| Crystal | Symmetry | System | Theory | Volume [Å^3/atom] |
|---|---|---|---|---|
| FeCoW<sub>2</sub>O<sub>8</sub> | P2 | (001) biaxial strain, ε = +2% | DFT (PBE) | 11 |
| ThRu3Si2 | P6/mmm | +1% biaxial strain in the (11-20) plane | PET-OMat-S (machine-learned potential) | 17 |